{"formula": "BaSrNi6", "sg": "R-3m", "case": "1 + 1 superlattice", "xc": "PET-OMat-S (machine-learned potential)", "second-order elastic constant C44 [GPa]": 11.93, "polycrystalline Poisson's ratio ν (Hill average)": 0.306}